Task: estimate the SevenNet-0 (machine-learned potential) result for Ag2CdO4 (I41/a) (remark: without LO-TO splitting).
Answer: maximum zone-center phonon frequency (no LO-TO splitting) 580 cm⁻¹

Task: estimate the AM05 result for antiperovskite Lu3AlC (Pm-3m, cubic) (remark: without LO-TO splitting).
Answer: maximum zone-center phonon frequency (no LO-TO splitting) 371 cm⁻¹

Q: What does PET-OMat-S (machine-learned potential) give for NaO3 (P2_1, monoclinic) (+1% uniaxial strain along [001]) (remark: without LO-TO splitting)?
A: The maximum zone-center phonon frequency (no LO-TO splitting) is 1052 cm⁻¹.

Q: What does PBEsol give for rhombohedral LaAlO3 (R-3c) (+0.8% uniaxial strain along [0001]) (remark: without LO-TO splitting)?
A: The maximum zone-center phonon frequency (no LO-TO splitting) is 748 cm⁻¹.

Task: estimate the PBEsol result for CsYRuH6 (F-43m, cubic) (remark: without LO-TO splitting).
Answer: maximum zone-center phonon frequency (no LO-TO splitting) 1734 cm⁻¹

Task: estimate the LDA result for ordered Zn0.5Cd0.5HOCl (P3m1, trigonal) (remark: without LO-TO splitting).
Answer: maximum zone-center phonon frequency (no LO-TO splitting) 3542 cm⁻¹

Q: What does PET-MAD-S 1.6 (machine-learned potential) give for Mg5ZnTe6 (P-31m) (+2% uniaxial strain along [0001]) (remark: without LO-TO splitting)?
A: The maximum zone-center phonon frequency (no LO-TO splitting) is 278 cm⁻¹.

Q: What does SOGGA give for YbCo2 (Fd-3m) (+3% biaxial strain in the (001) plane) (remark: without LO-TO splitting)?
A: The maximum zone-center phonon frequency (no LO-TO splitting) is 298 cm⁻¹.

Q: What does r2SCAN give for ordered Hf0.5Ti0.5Al (P4/mmm, tetragonal) (+3% shear strain between [001] and [110]) (remark: without LO-TO splitting)?
A: The maximum zone-center phonon frequency (no LO-TO splitting) is 323 cm⁻¹.

Q: What does LDA give for Ti4NiCu (P4/mmm, tetragonal) (remark: without LO-TO splitting)?
A: The maximum zone-center phonon frequency (no LO-TO splitting) is 330 cm⁻¹.

Task: estimate the MACE-MPA-0 (machine-learned potential) result for Cu2HgGeS2Te2 (Fmm2, orthorhombic) (remark: without LO-TO splitting).
Answer: maximum zone-center phonon frequency (no LO-TO splitting) 274 cm⁻¹

Q: What does PET-MAD-S 1.6 (machine-learned potential) give for CaLuGaSi (Amm2) (remark: without LO-TO splitting)?
A: The maximum zone-center phonon frequency (no LO-TO splitting) is 280 cm⁻¹.

Task: estimate the GAM result for Ca2OPo (P4/nmm, tetragonal) (remark: without LO-TO splitting).
Answer: maximum zone-center phonon frequency (no LO-TO splitting) 397 cm⁻¹

Q: What does MACE-MPA-0 (machine-learned potential) give for ordered ScTe0.5S0.5 (P6_3/mmc, hexagonal) (remark: without LO-TO splitting)?
A: The maximum zone-center phonon frequency (no LO-TO splitting) is 288 cm⁻¹.

Task: estimate the PBEsol result for Hf2NiAg (Fm-3m, cubic) (remark: without LO-TO splitting).
Answer: maximum zone-center phonon frequency (no LO-TO splitting) 146 cm⁻¹

Task: estimate the r2SCAN result for KRhTe2 (R-3m, rhombohedral) (remark: without LO-TO splitting).
Answer: maximum zone-center phonon frequency (no LO-TO splitting) 194 cm⁻¹